Simulation summary

We ran LAK on r2SCAN geometries on an O atom (bonded to 3 Ga at 1.84 to 1.93 Å) (the higher in coupling of 2 such) in amorphous GaZnO_x (Ga/Zn = 2/1) (defect-free, quenched sample 5) (remark: such values missed their lab check; a learned potential made the glass) and found that its ¹⁷O quadrupole coupling C_Q (eQV_zz/h) is 5.47 MHz.